DFT results

Crystal, Space group, Method, Remark, Formation enthalpy [eV/atom]
Mo3 Nb1 S7 Se1, "P3m1, No. 156", LDA, doubtful: it includes the strain energy of another functional's geometry, -1.08